Simulation summary

AM05 gives Li$_{5}$Zn$_{4}$ (P$\bar{3}$m1, trigonal) (remark: doubtful: it includes the strain energy of another functional's geometry) a heat of formation of -0.14 eV per atom.

GGA-PBEsol predicts that delta-AuSn (P6$_{3}$/mmc, hexagonal) has a heat of formation of -0.21 eV per atom. Experimentally, it has a formation enthalpy of -30.1 kJ/mol, or -0.156 eV/atom (NiAs type, 298 K).